Simulation summary

SrIn₁₂Bi₆ [R3̄] by r²SCAN+rVV10 → Sr 4d partial density of states at the Fermi level per eV per Sr atom 0.41, In 5s partial density of states at the Fermi level per eV per In atom 0.11, In 5p partial density of states at the Fermi level per eV per In atom 0.29, Bi 6s partial density of states at the Fermi level per eV per Bi atom 0.033, Bi 6p partial density of states at the Fermi level per eV per Bi atom 0.54